| compound | system | theory | remark | result |
|---|---|---|---|---|
| interstitial H near the interface of orthorhombic Hf0.5Zr0.5O2(100) on amorphous Al2O3 | 3.6 Å into the amorphous Al2O3 from interface 1, bonded to 1 O at charge +1, bonded to 2 Al at charge -1 | HSE | one site in one model | net spin polarization N↑ − N↓ in charge state +1 0.00 Bohr magnetons; H–O bond length, the shortest bond of the H atom, in charge state +1 0.985 Å; IAO charge of the H atom, charge state +1 0.39 e |
| Ti on Si's site near the interface of SiO2 on Si(001) (model 3) | at a depth of 1.6 Å in amorphous SiO2 from interface 2, 4-fold coordinated by O | HSE | one site in one model | net spin polarization N↑ − N↓ in charge state 0 0.00 Bohr magnetons; Ti–O bond length, the shortest bond of the Ti atom, in charge state 0 1.769 Å; IAO charge of the Ti atom, charge state 0 1.57 e |
| O vacancy near the interface between amorphous SiO2 and monolayer MoS2, SiO2 on top | at a depth of 6.1 Å in amorphous SiO2 from interface 1, 2-fold coordinated by Si | HSE06+D3(BJ) | one site in one model | net spin polarization N↑ − N↓ in charge state +2 0.00 Bohr magnetons; shortest Si-Si distance across the vacancy in charge state +2 4.49 Å |
| N on O's site near the interface of Al2O3 on Al0.25Ga0.75N(0001) | 4.7 Å into the amorphous Al2O3 from interface 1, the Ga face, (0001), of Al0.25Ga0.75N against Al2O3, at a site bonded to 3 Al | HSE | one site in one model | net spin polarization N↑ − N↓ in charge state 0 1 Bohr magnetons; N–Al bond length, the shortest bond of the N atom, in charge state 0 1.853 Å; IAO charge of the N atom, charge state 0 -0.77 e; largest Hirshfeld atomic magnetic moment, on N, in charge state 0 0.74 Bohr magnetons |
| interstitial C near the interface of nitrided SiO2 on 4H-SiC(11-20) | 2.3 Å into the 4H-SiC from interface 2, bonded to 1 C + 1 N + 1 Si at charge +2, bonded to 4 Si at charge -1 | HSE | one site in one model; the defect moves or rebonds away from this site | net spin polarization N↑ − N↓ in charge state 0 0.00 Bohr magnetons; C–Si bond length, the shortest bond of the C atom, in charge state 0 1.856 Å; IAO charge of the C atom, charge state 0 -1.10 e |
| N on O's site near the interface of amorphous Al2O3 on amorphous In3GaZn2O8 | 6.9 Å into the amorphous In3GaZn2O8 from interface 1, at a site bonded to 1 Ga + 1 In + 2 Zn | HSE | one site in one model | net spin polarization N↑ − N↓ in charge state +1 0.00 Bohr magnetons; N–O bond length, the shortest bond of the N atom, in charge state +1 1.472 Å; IAO charge of the N atom, charge state +1 -0.88 e |
| interstitial H near the interface of Si3N4 on Si(001) | 0.4 Å into the amorphous Si3N4 from interface 1, bonded to 1 N at charge +1, bonded to 1 Si at charge -1 | HSE | one site in one model; its depth differs with its charge | net spin polarization N↑ − N↓ in charge state +1 0.00 Bohr magnetons; H–N bond length, the shortest bond of the H atom, in charge state +1 1.021 Å; IAO charge of the H atom, charge state +1 0.33 e |
| interstitial O near the β-Ga2O3(-201)/a-Al2O3 interface | 0.7 Å into the β-Ga2O3 from interface 1, bonded to 3 Ga at charge +1, bonded to 3 Ga at charge -2 | HSE | one site in one model; the defect moves or rebonds away from this site | net spin polarization N↑ − N↓ in charge state 0 0.00 Bohr magnetons; O–Ga bond length, the shortest bond of the O atom, in charge state 0 1.847 Å; IAO charge of the O atom, charge state 0 -0.76 e |
| near-interface Si vacancy, SiO2 on relaxed (001) Si0.25Ge0.75 | 8.0 Å deep in Si0.25Ge0.75 from interface 1, site coordinated by 3 Ge and 1 Si | HSE | one site in one model | net spin polarization N↑ − N↓ in charge state -3 1 Bohr magnetons; shortest Ge-Ge distance across the vacancy in charge state -3 3.21 Å; largest Hirshfeld atomic magnetic moment, on Ge, in charge state -3 0.20 Bohr magnetons |
| S on N's site with added H near the interface of Al2O3 on GaN(0001) | 4.1 Å inside GaN from interface 1, Al2O3/GaN on the (0001) Ga face | HSE | one site in one model | net spin polarization N↑ − N↓ in charge state 0 0.00 Bohr magnetons |
| P on Si's site with added H near the interface of HfO2/SiO2 on Si(001) | 2.1 Å into the Si from interface 1, the upper (001) face of Si against SiO2 | HSE | one site in one model | net spin polarization N↑ − N↓ in charge state 0 0.00 Bohr magnetons |
| Sc on Hf's site near the interface of amorphous HfO2 on amorphous SiO2 | 0.0 Å into the amorphous HfO2 from interface 2, at a site bonded to 7 O | HSE | one site in one model | net spin polarization N↑ − N↓ in charge state +1 0.00 Bohr magnetons; Sc–O bond length, the shortest bond of the Sc atom, in charge state +1 1.986 Å; IAO charge of the Sc atom, charge state +1 1.47 e |